First-principles data

Q: What does PW91 give for monoclinic ZrSi₃O₈ in P2/m, monoclinic?
A: The mean electron mass is 0.84 electron masses.

Q: What does AM05 give for GeSiO4 in P-421m?
A: The mean electron mass is 0.36 electron masses.

Q: What does mBJ give for monoclinic RbSO₂F in P2₁/m, monoclinic ((001) biaxial strain, ε_∥ = +2%, ε_⊥ = 0) (remark: doubtful)?
A: The mean electron mass is 2.10 electron masses.

Task: estimate the GGA-PBE result for CsCl-type CsI (at 4 gigapascals) (remark: doubtful: the pseudopotential, basis or grid may have caused an error).
Answer: mean electron mass 0.27 electron masses
In experiments on CsI (CsCl type, Pm-3m) at ambient pressure, the electron mass is 0.96 m_e (polaron mass).

Task: estimate the GGA-PBE result for rhombohedral lithium tantalum niobium oxide (Li₂TaNbO₆) in R3, rhombohedral (under uniaxial strain of +1% in the [0001] direction) (remark: doubtful).
Answer: mean electron mass 1.42 electron masses

Q: What does GFN1-xTB (tight binding) give for rhombohedral SnSi₆C₇ in R3m, rhombohedral ((0001) in-plane biaxial strain of +3%)?
A: The mean electron mass is 0.67 electron masses.

Task: estimate the GGA-PBEsol result for monoclinic InAsAlN₃ in P2₁, monoclinic (remark: doubtful).
Answer: mean electron mass 0.58 electron masses

Q: What does GGA-PBEsol give for rhombohedral hafnium zirconium oxide (HfZrO₄) in R-3m, rhombohedral?
A: The mean electron mass is 0.83 electron masses.

Q: What does GGA-PBEsol give for PbHfO2F2 in R3m (remark: doubtful)?
A: The mean electron mass is 0.49 electron masses.

Task: estimate the revPBE result for a 2D form of YInTe₂Cl₂ (ε_biax = +1.2% in plane).
Answer: mean electron mass 0.79 electron masses

Q: What does r²SCAN give for a sheet of WMoO6 (+1% biaxial strain in its plane)?
A: The mean electron mass is 0.62 electron masses.

Task: estimate the GGA-PBEsol result for tetragonal NaBrF in I4/mmm, tetragonal.
Answer: mean electron mass 0.65 electron masses